Q: What does LAK on r2SCAN geometries give for a Ga atom (bonded to 5 O; 3.76 Å from the defect) at interstitial H (charge +1; as a hydroxyl; nearest metals In at 2.8 Å, Ga at 2.9 Å, In at 2.9 Å, In at 3.1 Å and In at 3.1 Å) in amorphous In-Ga oxide (In:Ga = 3:1) (remark: such values missed their lab check; a learned potential made the glass; includes a lasting rearrangement of the glass)?
A: The quadrupole coupling C_Q of ⁷¹Ga is -12.2 MHz.

Task: estimate the harmonic transition-state theory on optB88-vdW//rev-vdW-DF2 result for CH₃CH* dissociation to CH₂CH* + H* at the (101̄5) surface of ruthenium (remark: the same calculation in rev-vdW-DF2 missed its lab check on barriers).
Answer: log10 of the forward rate constant in s⁻¹ (200 °C) 9.8, log10 of the forward rate constant in s⁻¹ (300 °C) 10.2, log10 of the forward rate constant in s⁻¹ (400 °C) 10.5 and log10 of the backward rate constant in s⁻¹ (300 °C, per site at unit coverages) 7.9

Task: estimate the r2SCAN result for Mg_Si in titanium disilicide (space group Fddd, orthorhombic) (with a the shortest axis and c the longest) (remark: not checked against measurements).
Answer: formation energy relative to that of Mg's most stable site (extreme Ti-rich limit, where a native defect costs no energy) 0.00 eV, formation energy relative to that of Mg's most stable site (extreme Si-rich limit, where a native defect costs no energy) 3.25 eV and formation energy relative to that of Mg's most stable site (chemical potentials midway between their two extremes) 0.51 eV

Q: What does LAK on r2SCAN geometries give for Te-doped 3C-SiC (F-43m) with 3.12% of the C sites substituted (1.5×10²¹ cm⁻³) (periodic array of neutral dopants, at the undoped r2SCAN lattice, no spin-orbit coupling) (remark: not checked against measurements)?
A: The spectral weight kept by the unfolded band (at the Fermi surface) is 51 %, the share of the band on Te (at the Fermi surface) is 5.7 % and the share of the band on the replaced atom before doping (at the Fermi surface) is 0.9 %.

Task: estimate the PBE0-D3(BJ)/SMD//B3LYP-D4 result for the aqueous cleavage of the Si-N bond of Si(OH)3-NH2 (a cluster model of silicon nitride) by water (4 further explicit waters, in pure water, associative path) (remark: this method missed its lab check; in ωB97M-V/SMD it lies below a neighboring minimum, so is no barrier from that side).
Answer: Gibbs energy of the second transition state relative to the separated reactants (2 H transfers, 25 °C) 35.2 kJ/mol

Q: What does DD-r2SCAN give for Ag_Hf in monoclinic hafnium oxide (space group P2₁/c, monoclinic) (net spin 0 μB at charge +1 and 1 μB at charge 0) (remark: one charge is never the lowest (negative U); one vibration describes it poorly; from an extrapolated curve; such values missed their lab check)?
A: The Huang Rhys factor (charge +1, from the geometry of charge 0) is 57.

Task: estimate the r2SCAN+rVV10 result for the ZrN(100)-supported Ru_5 cluster (bare support) (lowest form found, unreacted with the surface) (remark: this method missed its lab check).
Answer: binding energy per atom against isolated adatoms (positive if bound) 0.71 eV, energy to detach one atom as an isolated adatom 1.59 eV, energy per atom relative to the bulk metal 1.43 eV, binding energy per atom against free atoms (positive if bound) 5.24 eV and energy to split into adsorbed clusters of 3 and 2 atoms 1.50 eV

Q: What does PW6B95-D3(BJ)//ωB97X-D3(BJ) give for the gas-phase reaction CH3CH2OH + Si(CH3)(OSiH3)3 → CH4 + Si(OSiH3)3(OCH2CH3) (second reactant: a molecular model of a methyl; surface modeled: a low-k organosilicate) (remark: not checked against measurements)?
A: The reaction enthalpy at 298 K is -112.3 kJ/mol.

Task: estimate the RPBE//r2SCAN+rVV10 result for the etch step (*Ge)2GeF2 + H2O(g) → (*Ge)GeF2(OH) + *GeH (H2O breaking the Ge-Ge back bond; once the site has reacted with 1 HF) on H/Ge(100)-(2×1) with H-Ge-Ge-H dimers (1.28 nm² cell) (remark: r2SCAN+rVV10 missed its lab check on barriers).
Answer: activation barrier (from the adsorbed state) 1.50 eV, transition-state energy (relative to the separated reactants) 1.54 eV, reverse barrier 0.88 eV and overall barrier (largest rise from any state to a later one) 1.54 eV

Task: estimate the HSE06//r2SCAN+rVV10 result for initially bare Si(111), with adatoms and rest atoms (2×2), after adsorbing 5.2 H per nm² (1.53 nm² cell) (remark: a rebuilt layer, which a real surface needn't reach; r2SCAN+rVV10 missed its lab check on level shifts).
Answer: shift of the vacuum level from the unmodified surface (against the potential deep in the slab) -0.07 eV

Q: What does DD-PBE0 on HSE06 geometries give for Ga_In in bixbyite indium oxide (charge +1, spin 1/2, on the In site with 6 O at a mean 2.18 Å, about C1 symmetry, nucleus: Ga with 6 O at 1.97 to 2.13 Å, part of the defect, 2.13 Å from the atom with the most spin)?
A: The quadrupole coupling eQVzz/h of ⁶⁹Ga is 13.9 MHz and the net spin on the atom (in its Voronoi cell) is -0.007 electrons.

Task: estimate the RPBE//rev-vdW-DF2 result for the reaction HCO* → CO* + H* on Co/Si-terminated CoSi(100) (remark: the saddle is mainly another motion than the bond's breaking).
Answer: activation barrier from the adsorbed reactant 0.36 eV